Computed values

- amorphous HfO2 with 6.7 OH per nm², HfCl4 adsorbed on a full inhibitor layer of 1,2,4-triazole (bound by triazole + OH* → C2H2N3* + H2O; 4.2 per nm²), 1.19 nm² cell: r²SCAN+rVV10 (remark: not checked against measurements; one patch of a glass that a learned potential made) E_ads of the molecule (negative = bound) -1.40 eV
- bare Ru(0001) slab, dimethylbis(methylcyclopentadienyl)hafnium adsorbed on a full inhibitor layer of (dimethylamino)trimethylsilane (bound by SiMe3(NMe2) → SiC5H14N* + ½ H2; 1.9 per nm²), surface cell area 1.57 nm²: optB88-vdW//r²SCAN+rVV10 (remark: not checked against measurements) E_ads of the molecule (negative = bound) -0.92 eV
- amorphous SiO2 film surface with an areal OH density of 4.1/nm², tricarbonyl(trimethylenemethane)ruthenium adsorbed on a full inhibitor layer of (dimethylamino)dimethyl(octyl)silane (bound by SiMe2(nOct)(NMe2) + H* → SiC10H23* + C2H7N; 2.8 per nm²), surface cell area 1.45 nm²: HSE06-D3(BJ)//r²SCAN+rVV10 (remark: not checked against measurements; one patch of a glass that a learned potential made; the slab has a lower form) E_ads of the molecule (negative = bound) -0.74 eV
- clean TiN(100), H2 adsorbed on a full inhibitor layer of acetic acid (bound by AcOH → C2H3O2* + ½ H2; 5.6 per nm²), surface cell area 1.78 nm²: rev-vdW-DF2//r²SCAN+rVV10 (remark: r2SCAN+rVV10 missed its lab check on layers' densities and losses) E_ads of the molecule (negative = bound) -0.10 eV